Calculated properties

According to r²SCAN+rVV10 with HSE06 band edges, a Br vacancy in Nb4CsBr11 (#51) (site 2f at 0.25 0.5 0.58, in the growth that favours it most) (remark: further charges may be stable) has a defect formation energy of the +1 charge state for EF at the valence band edge of 1.08 eV.